Q: What does r²SCAN give for trigonal CrWSi2C4 (P3m1) (in the unit cell of WMoSi2C4)?
A: The magnetic moment is 0.29 μB/atom.

Q: What does SevenNet-l3i5 (machine-learned potential) give for famatinite Cu3SbS4 (uniaxial strain ∥ [100]: -1%)?
A: The energy relative to the unstrained cell is 0.192 meV/atom and the uniaxial stress, positive in tension is -0.297 GPa.

Q: What does r²SCAN give for trigonal Ga2Cu2ScY (P-3m1) (under an applied pressure of 3 GPa)?
A: The calculated band gap is 0.00 eV.

Task: estimate the HSE result for CaYNO (P4/mmm).
Answer: volume 14.2 Å³/atom